formula  symmetry  functional  result
Ba3SrSi8  P-3m1  r²SCAN  magnetic moment 0.00 μ_B/atom
BeGa2GeN4  I-42m  Slack's formula on r2SCAN+rVV10's elastic constants  κ_lat at 300 K from Slack's equation 35.7 W m-1 K-1